DFT results

Mg₃H₄O₅ (P-3m1) (-2% uniaxial strain along [1-100]) was studied in PBEsol+D3, where its electron effective mass m* equals 0.43 mₑ. W₂GaCuO₈ (P2) was studied in DFT-PBEsol, where its K0 equals 174 GPa.